Simulation summary

crystal  space group  theory  cell volume per atom [Å^3/atom]
orthorhombic Ca2 Ga1 Pd2  Immm  r2SCAN  21.5
tetragonal ordered Mg0.2Zn0.8O  I-4  r2SCAN+rVV10  11.7